DFT results

We ran transition-state theory on rev-vdW-DF2//r2SCAN+rVV10 (no better than guessing on published processes) on the initial uptake of HfCl4 after the inhibitor butanethiol (100 Pa; a full layer wherever it stays) on Cu2O(100) representing native copper oxide (bridging OH density 5.6 nm⁻²) versus a-SiO2 (OH density 4.1 nm⁻²) (precursor at 10 Pa) (remark: this method missed its lab check on sticking probabilities; first steps on ideal surfaces, not a film's selectivity; one patch of a glass that a learned potential made; the limits are for a further step that takes 1 s or no time; the slab has a lower form; this approach missed its lab check on selectivity; uptake on oxidised Cu may be too low) and found that its lower limit of log10 of the uptake rate on oxidised Cu over that on SiO2 (150 °C) is -50.1 and its upper limit of log10 of the uptake rate on oxidised Cu over that on SiO2 (150 °C) is -49.0. We ran r2SCAN+rVV10 on rs-AlN with 16.7 cation% Ca and 16.7 cation% Hf (stress-free, one quasi-random Al32Ca8Hf8N48 cell) (remark: not checked against measurements) and found that its lattice constant a is 4.326 Å. We ran ωB97M-V//ωB97X-D3(BJ) on gaseous CHF2CF2CHF2 (name: 1,1,2,2,3,3-hexafluoropropane) (remark: probably too low, as the hole spreads too widely) and found that its vertical ionization energy is 12.53 eV. We ran GGA-PBEsol on antisite mixing between the sublattices of orthorhombic Al6Re (Cmcm) (long-range order parameter 0.75, where 1 is ordered and 0 random) (remark: the perfect host distorts too) and found that its typical distance from Re to the nearest Re is 3.79 Å, its typical distance from Re to the nearest Al is 2.53 Å and its typical distance from Al to the nearest Al is 2.66 Å. When the gas-phase reaction SiF3(OAc) → SiF3 + OAc is calculated with r2SCAN-D4//PBE0-D3(BJ) (remark: not checked against measurements), the bond dissociation enthalpy at 298 K is 476.8 kJ/mol. When one Ni atom on free-standing 1H-MoS2 single layer with one column of S (upper and lower) substituted by O is calculated with RPBE on r2SCAN+rVV10 geometries (remark: not checked against measurements; assumes that the spin changes freely), the barrier to pass through the sheet from where it lands is 3.78 eV. When an In atom (bonded to 5 O; 3.22 Å from the defect) at an O vacancy (charge 0; the missing O was bonded to 2 In and 2 Zn; nearest metals Zn at 1.7 Å, In at 2.0 Å, Zn at 2.3 Å, In at 2.5 Å and In at 3.2 Å) in amorphous In-Ga-Zn oxide (In:Ga:Zn = 3:1:2) is calculated with r²SCAN (remark: not checked against measurements; a learned potential made the glass; it may ionize in a larger cell; with the core hole its sign may differ), the initial-state In 1s binding-energy shift (relative to its element's mean in the defect-free film) is 0.37 eV and the initial-state In 1s binding-energy shift (relative to the same atom without the defect) is 0.12 eV. When the reaction Mo(NMe2)3* + H2 → MoH(NMe2)2* + HNMe2 on O-Mo(NMe2)3* on amorphous SiO2 (4.1 OH nm⁻²) formed from Mo(NMe2)4 and O-H* by HNMe2 elimination (1.45 nm² cell, gas at 10 Pa) is calculated with transition-state theory on rev-vdW-DF2//r2SCAN+rVV10 (remark: not checked against measurements; a structure isn't fully relaxed; one patch of a glass that a learned potential made; the adsorbed molecule has a nearly broken bond; the slab has a lower form), the log10 of the net rate per site in s⁻¹, ignoring competing reactions (150 °C) is -9.0, the log10 of the net rate per site in s⁻¹, ignoring competing reactions (250 °C) is -6.7, the log10 of the net rate per site in s⁻¹, ignoring competing reactions (350 °C) is -5.2 and the log10 of the net rate per site in s⁻¹, ignoring competing reactions (450 °C) is -4.0.